DFT results

Compound	Symmetry	Functional	Bulk modulus [GPa]
TiNbGeC	#187	PBEsol	188
Cs2Sn2Te5S	#1	r²SCAN	12
TiTaWCu	F-43m	PBEsol	200
hafnium titanium tantalum nitride (Hf2TiTaN)	#123	PBEsol	182